We ran AM05 on Zn$_4$SO$_3$ (Pm$\bar{3}$m, No. 221) (remark: doubtful: the cell and its end members may not have kept one structure) and found that its alloy formation enthalpy from the Fm$\bar{3}$m parent compounds ZnO and ZnS is 213.9 meV atom⁻¹.